| formula | system | theory | remark | result |
|---|---|---|---|---|
| clean (0001) surface of ruthenium | surface Ru atom (bonded to 9 Ru, and to 2 C of the adsorbate; level with the adsorbate-free surface's top heavy atom) beside reacted PhSH (split into C6H5S (on Ru) and H (on Ru)), coverage 0.99 per nm² | r²SCAN ΔSCF on r²SCAN+rVV10 geometries | its lab check passed, but had no case like this; other products may be lower | EB(Ru 3d5/2) (EF = 0, calibrated to one experimental line) 279.74 eV; Ru 3d5/2 binding energy shift relative to the substrate peak -0.26 eV; Ru 3d5/2 initial-state shift vs. the substrate line -0.25 eV; final-state relaxation term in BE(Ru 3d5/2) − BE(substrate Ru 3d5/2) -0.01 eV |
| RuAl(110) (clean surface) | surface Ru atom (bonded to 6 Al and 4 Ru, and to Cl of the adsorbate; level with the adsorbate-free surface's top heavy atom; one of 2 alike) beside reacted NbCl5 (split into Cl3Nb (on Al and Ru) and 2 × Cl (on Al and Ru)), coverage 1.00 per nm² | PBEsol ΔSCF on r²SCAN+rVV10 geometries | its lab check passed, but had no case like this; its calibration, in a metal, may not carry over; other products may be lower | EB(Ru 3d5/2) (EF = 0, calibrated to one experimental line) 278.69 eV |